Calculated properties

Task: estimate the DFT-r2SCAN result for MnZn2 [P6/mmm].
Answer: maximum local magnetic moment 3.89 μ_B, μ_0M_s 0.00 T, modulus of the electron spin polarization P(E_F) 0.00 % and energy by which FM order is favored over the best competing order -31.1 meV per magnetic atom

Q: What does DFT-r2SCAN give for U3Si [I4/mmm] (remark: the magnetic order is undecided)?
A: The maximum local magnetic moment is 0.63 μ_B, the μ_0M_s is 0.25 T, the modulus of the electron spin polarization P(E_F) is 33 % and the energy by which FM order is favored over the best competing order is 3 meV per magnetic atom.